Simulation summary

Crystal & Symmetry & Functional & Remark & ZrO2–WO2 mixing energy (P21/c endmembers as reference) [meV per atom] \\
\hline
Zr3WO8 & P1 & HSE06 & doubtful: it includes the strain energy of another functional's geometry & 74.18 \\